Calculated properties

| Formula | Case | Functional | Remark | Result |
|---|---|---|---|---|
| single gas-phase pair of neutral Na and Fe atoms | lowest-energy state found, separate α and β spatial orbitals | scalar-relativistic r²SCAN | - | net number of unpaired spins (0.45 Å apart) 1; net number of unpaired spins (0.5 Å apart) 1; net number of unpaired spins (0.6 Å apart) 1; net number of unpaired spins (0.7 Å apart) 1; net number of unpaired spins (0.8 Å apart) 1; net number of unpaired spins (0.9 Å apart) 1 |
| an isolated pair of neutral S and Te atoms | lowest electronic state found, spin-unrestricted | scalar-relativistic r²SCAN | spin-contaminated, so the true ground state's may differ | net number of unpaired spins (0.35 Å apart) 0.00 |
| single gas-phase pair of neutral He and Nb atoms | lowest-energy state found, separate α and β spatial orbitals | scalar-relativistic r²SCAN | - | net number of unpaired spins (0.7 Å apart) 5; net number of unpaired spins (0.8 Å apart) 5; net number of unpaired spins (0.9 Å apart) 5; net number of unpaired spins (1 Å apart) 5; net number of unpaired spins (1.1 Å apart) 5; net number of unpaired spins (1.2 Å apart) 5 |
| single gas-phase pair of neutral As and Ag atoms | lowest-energy state found, separate α and β spatial orbitals | scalar-relativistic LDA | the basis may hold a barely bound electron too tightly; unlike r2SCAN's | net number of unpaired spins (0.35 Å apart) 2 |
| single gas-phase pair of neutral N and Mo atoms | lowest-energy state found, separate α and β spatial orbitals | scalar-relativistic r²SCAN | - | net number of unpaired spins (0.45 Å apart) 1; net number of unpaired spins (0.5 Å apart) 1; net number of unpaired spins (0.6 Å apart) 1; net number of unpaired spins (0.8 Å apart) 1; net number of unpaired spins (0.9 Å apart) 3; net number of unpaired spins (1 Å apart) 3 |
| single gas-phase pair of neutral Be and Mn atoms | lowest-energy state found, separate α and β spatial orbitals | scalar-relativistic r²SCAN | spin-contaminated, so the true ground state's may differ | net number of unpaired spins (1.2 Å apart) 3; net number of unpaired spins (1.3 Å apart) 3; net number of unpaired spins (1.4 Å apart) 3; net number of unpaired spins (1.5 Å apart) 3; net number of unpaired spins (1.6 Å apart) 3; net number of unpaired spins (1.8 Å apart) 5 |
| single gas-phase pair of neutral Al and K atoms | lowest-energy state found, separate α and β spatial orbitals | scalar-relativistic PBE0 | unlike r2SCAN's | net number of unpaired spins (0.15 Å apart) 0.00; net number of unpaired spins (0.5 Å apart) 2; net number of unpaired spins (0.6 Å apart) 2; net number of unpaired spins (0.7 Å apart) 2; net number of unpaired spins (0.8 Å apart) 2 |
| single gas-phase pair of neutral K and Sn atoms | lowest-energy state found, separate α and β spatial orbitals | scalar-relativistic r²SCAN | - | net number of unpaired spins (0.6 Å apart) 3; net number of unpaired spins (0.7 Å apart) 3; net number of unpaired spins (0.8 Å apart) 3; net number of unpaired spins (0.9 Å apart) 3; net number of unpaired spins (1 Å apart) 1; net number of unpaired spins (1.1 Å apart) 1 |
| an isolated pair of neutral Na and Ni atoms | lowest electronic state found, spin-unrestricted | scalar-relativistic r²SCAN | - | net number of unpaired spins (0.15 Å apart) 1; net number of unpaired spins (0.2 Å apart) 1; net number of unpaired spins (0.25 Å apart) 1; net number of unpaired spins (0.3 Å apart) 1; net number of unpaired spins (0.35 Å apart) 1; net number of unpaired spins (0.4 Å apart) 1 |
| an isolated pair of neutral Fe and Re atoms | lowest electronic state found, spin-unrestricted | scalar-relativistic r²SCAN | - | net number of unpaired spins (0.7 Å apart) 3; net number of unpaired spins (0.8 Å apart) 3; net number of unpaired spins (0.9 Å apart) 3; net number of unpaired spins (1 Å apart) 3; net number of unpaired spins (1.1 Å apart) 3; net number of unpaired spins (1.2 Å apart) 3 |
| single gas-phase pair of neutral Rh and Pd atoms | lowest-energy state found, separate α and β spatial orbitals | scalar-relativistic LDA | unlike r2SCAN's | net number of unpaired spins (0.7 Å apart) 3; net number of unpaired spins (0.8 Å apart) 3 |
| an isolated pair of neutral Ca and In atoms | lowest electronic state found, spin-unrestricted | scalar-relativistic r²SCAN | spin-contaminated, so the true ground state's may differ | net number of unpaired spins (2.8 Å apart) 1 |
| an isolated pair of neutral O and Kr atoms | lowest electronic state found, spin-unrestricted | scalar-relativistic r²SCAN | - | net number of unpaired spins (0.15 Å apart) 2; net number of unpaired spins (0.2 Å apart) 2; net number of unpaired spins (0.3 Å apart) 0.00; net number of unpaired spins (0.35 Å apart) 0.00; net number of unpaired spins (0.45 Å apart) 2; net number of unpaired spins (0.5 Å apart) 2 |
| single gas-phase pair of neutral Ru and W atoms | lowest-energy state found, separate α and β spatial orbitals | scalar-relativistic Hartree-Fock | unlike r2SCAN's | net number of unpaired spins (0.8 Å apart) 4; net number of unpaired spins (0.9 Å apart) 4; net number of unpaired spins (1 Å apart) 4; net number of unpaired spins (1.1 Å apart) 4; net number of unpaired spins (1.8 Å apart) 0.00; net number of unpaired spins (2 Å apart) 0.00 |
| single gas-phase pair of neutral Cl and Sr atoms | lowest-energy state found, separate α and β spatial orbitals | scalar-relativistic Hartree-Fock | unlike r2SCAN's | net number of unpaired spins (1.2 Å apart) 3 |
| an isolated pair of neutral I and Os atoms | lowest electronic state found, spin-unrestricted | scalar-relativistic r²SCAN | spin-contaminated, so the true ground state's may differ | net number of unpaired spins (0.6 Å apart) 1 |
| an isolated pair of neutral Ca and Bi atoms | lowest electronic state found, spin-unrestricted | scalar-relativistic Hartree-Fock | unlike r2SCAN's | net number of unpaired spins (0.4 Å apart) 3; net number of unpaired spins (0.45 Å apart) 3; net number of unpaired spins (0.5 Å apart) 3; net number of unpaired spins (0.6 Å apart) 3 |
| an isolated pair of neutral Se and Ba atoms | lowest electronic state found, spin-unrestricted | scalar-relativistic r²SCAN | - | net number of unpaired spins (0.7 Å apart) 2; net number of unpaired spins (0.8 Å apart) 2; net number of unpaired spins (0.9 Å apart) 2; net number of unpaired spins (1 Å apart) 2; net number of unpaired spins (1.1 Å apart) 2; net number of unpaired spins (1.2 Å apart) 2 |
| single gas-phase pair of neutral Pb and Bi atoms | lowest-energy state found, separate α and β spatial orbitals | scalar-relativistic r²SCAN | spin-contaminated, so the true ground state's may differ | net number of unpaired spins (0.9 Å apart) 1 |
| single gas-phase pair of neutral Be and Os atoms | lowest-energy state found, separate α and β spatial orbitals | scalar-relativistic MP2 | unlike r2SCAN's | net number of unpaired spins (1 Å apart) 0.00 |
| single gas-phase pair of neutral Pd and Os atoms | lowest-energy state found, separate α and β spatial orbitals | scalar-relativistic CCSD(T) | unlike r2SCAN's | net number of unpaired spins (1.2 Å apart) 0.00; net number of unpaired spins (1.4 Å apart) 0.00; net number of unpaired spins (1.6 Å apart) 2 |
| single gas-phase pair of neutral C and Sr atoms | lowest-energy state found, separate α and β spatial orbitals | scalar-relativistic r²SCAN | - | net number of unpaired spins (1.6 Å apart) 0.00; net number of unpaired spins (1.8 Å apart) 2; net number of unpaired spins (2 Å apart) 4 |
| an isolated pair of neutral Y and Lu atoms | lowest electronic state found, spin-unrestricted | scalar-relativistic r²SCAN | - | net number of unpaired spins (0.8 Å apart) 2; net number of unpaired spins (0.9 Å apart) 2; net number of unpaired spins (1 Å apart) 0.00; net number of unpaired spins (1.1 Å apart) 0.00; net number of unpaired spins (1.2 Å apart) 2; net number of unpaired spins (1.3 Å apart) 4 |
| an isolated pair of neutral La and Ir atoms | lowest electronic state found, spin-unrestricted | scalar-relativistic r²SCAN | - | net number of unpaired spins (1.5 Å apart) 0.00; net number of unpaired spins (1.6 Å apart) 0.00; net number of unpaired spins (1.8 Å apart) 0.00; net number of unpaired spins (2 Å apart) 0.00 |